Simulation summary

## WPt4(110) (I4/m), film 13.2 angstroms in thickness
optB86b-vdW results
remark: doubtful: it includes the strain energy of another functional's geometry
specific surface energy: 2.61 J m-2

## WMoC2 (Imm2), Si_{C} center (next to 4 Mo and 2 W), site fraction 1/16
PET-OMAD-S (machine-learned potential) results
ΔE_sub: 2.51 eV

## Cu2Al3 (P-3m1), Sb substituting for Al (6-fold site), 1 in 18
DFT (r2SCAN) results
density of states N(E) averaged over approximately EF ± 0.4 eV: 0.247 states/eV per atom

## SrNiGe2(100) (Cmmm), film 6.2 angstroms in thickness
DFT (r2SCAN) results
work function φ: 3.70 eV